InCuO [C2/c] by SCAN => calculated E_gap 0.00 eV
InGaAlP3 [P3m1], +2% biaxial strain in the (0001) plane, other dimensions held by r²SCAN => calculated E_gap 1.34 eV
SnZnSSe [P-6m2], at 1 GPa by LDA => calculated E_gap 0.93 eV
monoclinic Cu2SnS3 by PBEsol0 (remark: doubtful: the step to a band edge, which was taken from another method's bands, may not hold here) => calculated E_gap 0.98 eV
Ba2SrTi3O9 [Cmmm] by r²SCAN => calculated E_gap 2.24 eV
cubic Laves phase TiCo2 by LDA => calculated E_gap 0.00 eV
K2TaNbO6 [R3m] by revPBE => calculated E_gap 1.97 eV [experiment: KTa0.5Nb0.5O3 (alloy): band gap = 3.6 eV]
La2Rh2In [P4/mbm] by PBEsol => calculated E_gap 0.00 eV